Task: estimate the HSE result for Li₅CuN₂ (space group Pmmm).
Answer: computed smallest direct gap 1.28 eV, mass per unit volume 2.47 g cm⁻³ and signed distance to the hull of all other phases (positive above) 33 meV per atom

Task: estimate the HSE result for Tl₂Se (space group Cmc2₁).
Answer: computed smallest direct gap 0.67 eV and bandgap calculated with spin–orbit coupling (SOC) 0.21 eV

Q: What does HSE give for Li₂Mg₄GeAs₂ (space group Imm2)?
A: The computed smallest direct gap is 1.18 eV.

Task: estimate the r2SCAN+U+rVV10 result for MnAsO4 (space group C2/c).
Answer: computed smallest direct gap 1.26 eV

Task: estimate the r2SCAN+rVV10 result for ReF4 (space group I4/mmm).
Answer: computed smallest direct gap 1.59 eV

Task: estimate the HSE result for CaY₂Br₆ (space group C2/m).
Answer: computed smallest direct gap 1.29 eV

Task: estimate the HSE result for monoclinic Ag₂CO₃.
Answer: computed smallest direct gap 2.67 eV

Task: estimate the HSE result for L-SbOF.
Answer: computed smallest direct gap 4.61 eV

Q: What does HSE give for LiZnBO₃ (space group Cc)?
A: The computed smallest direct gap is 5.81 eV.

Task: estimate the r2SCAN+U result for Cr₃F₇ (space group C2/m).
Answer: computed smallest direct gap 2.01 eV

Task: estimate the HSE result for Rb₂CaBeF₆ (space group Fm3̄m).
Answer: computed smallest direct gap 9.78 eV

Q: What does GGA-PBE give for SrGa2Se4 (space group Cccm)?
A: The computed smallest direct gap is 1.89 eV.